r²SCAN+rVV10 predicts that TaRu (101) [P4/mmm]/ZnTe (100) [F-43m] has a closest atomic contact across the interface of 2.62 angstrom and an interface dipole potential of -0.985 eV.

HSE06 with r²SCAN's spin-orbit shift gives a CH/MoxW1−xSe2 (x = 0.25) van der Waals heterostructure a calculated energy gap of the bottom layer of 1.74 eV and a calculated energy gap of the top layer of 4.32 eV.